When a vacancy of O next to interstitial H in HfSiO4 [I41/amd] (charge -3, atom: Hf with 1 H at 1.87 Å, 6 O at 2.21 to 2.73 Å, 1 Si at 2.52 Å and 1 Hf at 3.05 Å, 1.5 Å from the defect) is calculated with r2SCAN ΔSCF (remark: such values missed their lab check, which had only other elements; the frozen core may make Hf's shifts 10 to 20% too large), the Hf 4f core-level binding energy shift from the defect-free crystal is -4.01 eV, the initial-state component of the hafnium 4f XPS chemical shift, referenced to the defect-free host is -3.20 eV and the core-hole screening component of the hafnium 4f XPS chemical shift vs. the defect-free crystal is -0.81 eV.
When a Hf atom (bonded to 5 O at 1.98 to 2.29 Å; 2.1 Å from the defect's centre; 1.2 Å into the amorphous HfO2 from the SiO2/HfO2 interface nearest the channel's upper face) at an O vacancy (charge 0; 2.7 Å into the amorphous HfO2 from the SiO2/HfO2 interface nearest the channel's upper face) in a stack of HfO₂/SiO₂ bilayer on (001) silicon is calculated with PBEsol ΔSCF on HSE06 geometries (remark: atoms' shifts narrowly missed their lab check; one small model of the interface; without the defect, a final state kept from drawing electrons into an empty level; a final state kept from drawing electrons into an empty level; the frozen core made Hf's shifts 21% too large in test molecules), the EB(Hf 4f, with defect) − EB(Hf 4f, same atom without defect) is -0.54 eV, the Hf 4f ΔBE, initial-state part (with defect minus without, same atom) is -0.04 eV and the final-state term of ΔEB(Hf 4f) relative to the same atom in the defect-free model is -0.50 eV.